Q: What does DFT-r2SCAN give for CsAu2Zn (space group R-3m)?
A: The net moment is 0.00 μB/atom.

Task: estimate the DFT-r2SCAN result for ordered Mg0.5Zn0.5Cl2 (space group P2/m).
Answer: net moment 0.00 μB/atom

Q: What does r²SCAN+rVV10 give for the (011) surface of LiGa6Si (space group Imma)?
A: The surface energy is 0.91 J/m2.

Q: What does HSE06+D3 give for ordered Na2SnSbI0.5Br0.5 (space group R3m)?
A: The volume is 28.9 Å³/atom.

Task: estimate the DFT-r2SCAN result for the (210) surface of CoO2 (space group P42/mnm).
Answer: surface energy 1.53 J/m2

Task: estimate the DFT-HSE06 result for Sr4Re6O19 (space group I23).
Answer: calculated band gap 0.00 eV

Q: What does DFT-HSE06 give for ThFeCo3Sn3Sb9 (space group R3)?
A: The calculated least direct gap is 0.65 eV.

Q: What does r²SCAN+rVV10 give for CdSnN2 (space group Pna21)?
A: The bulk modulus is 136 GPa.

Q: What does DFT-HSE06 give for Mg3In2GaAs3Se3 (space group P3m1)?
A: The volume is 26.6 Å³/atom.

Task: estimate the r²SCAN+rVV10 result for the (501) face of MgAl3SiP5 (space group C2221).
Answer: surface energy 1.12 J/m2

Task: estimate the HSE06+D3 result for Cs3AgZnGaSb3 (space group P21/m) (non-spin-polarized).
Answer: calculated least direct gap 1.11 eV and density 5.28 g/cm³

Task: estimate the DFT-r2SCAN result for CaZn2Al2Ge2 (space group P-3m1).
Answer: phonon-limited resistivity at 300 K along the best direction 10.74 μΩ cm, ratio of the highest to the lowest resistivity by direction 19.04, phonon-limited resistivity at 77 K by Ziman's formula in r2SCAN 2.39 μΩ cm, rise of the phonon-limited resistivity with temperature at 300 K in r2SCAN 0.369 % per K, Drude lifetime of the electrons at 300 K in r2SCAN 31.1 fs and plasma energy in r2SCAN 3.16 eV

Q: What does r²SCAN with the gap of HSE06, with independent particles give for NaPb2LaSnSe5 (space group P1)?
A: The film's extinction coefficient k at 365 nm is 2.15 and the film's refractive index n at 365 nm is 3.93.

Task: estimate the DFT-r2SCAN result for cubic pyrochlore Ca2Ta2O7.
Answer: density 6.48 g/cm³, energy above competing phases 15 meV/atom and cohesive energy 6.95 eV/atom

Q: What does DFT-HSE06 give for BaSrZnGe (space group F-43m)?
A: The calculated band gap is 0.00 eV.

Q: What does DFT-r2SCAN give for AlCr(BO3)2 (space group C2/m)?
A: The bulk modulus is 192 GPa.

Q: What does HSE06+D3 give for Bi2Se2S (space group R-3m)?
A: The calculated least direct gap is 0.55 eV, the density is 7.67 g/cm³ and the energy above competing phases is 3 meV/atom.

Task: estimate the a learned potential, Reuss's bound at 300 K, on a structure that the potential relaxed and DFT didn't result for YSnSbO6 (space group P312).
Answer: Reuss bulk modulus at 300 K by a learned potential 150.2 GPa

Task: estimate the Boltzmann equation in PET-MAD, on a structure that the potential relaxed and DFT didn't result for V2O5 (space group Pnma) (temperature: 300).
Answer: share of the lattice thermal conductivity that is tunnelling between modes at 300 K by the Boltzmann equation in a learned potential 9.00 %, share of the heat-carrying phonons' scattering that is by four-phonon collisions at 300 K by the Boltzmann equation in a learned potential 14.0 %, free path beyond which half of the heat is carried at 300 K by the Boltzmann equation in a learned potential 8.8 nm, lattice thermal conductivity along a at 300 K by the Boltzmann equation in a learned potential 2.53 W/(m K), lattice thermal conductivity along b at 300 K by the Boltzmann equation in a learned potential 8.05 W/(m K) and lattice thermal conductivity along c at 300 K by the Boltzmann equation in a learned potential 1.06 W/(m K)
Experiment gives V2O5 (Pmmn) a thermal conductivity of 4.4 W/(m K) (298 K).

Task: estimate the DFT (LDA) result for ThCr2Si2-type BaPd2As2 (space group I4/mmm).
Answer: density 8.30 g/cm³, energy above competing phases 32 meV/atom and states at Fermi level 0.42 per eV per atom

Task: estimate the DFT-r2SCAN result for BaNb2O6 (space group P4/mmm).
Answer: net moment 0.00 μB/atom

Q: What does DFT-HSE06 give for RuIrBe2GaGe (space group P4mm)?
A: The calculated band gap is 0.00 eV.

Task: estimate the r²SCAN+rVV10 result for the (10-10) surface of Ga4Al2Sb5As (space group P3m1).
Answer: surface energy 0.62 J/m2

Task: estimate the r²SCAN+rVV10 result for Cu2WS4 (space group P-42c).
Answer: shear modulus 17 GPa and Young's modulus 43 GPa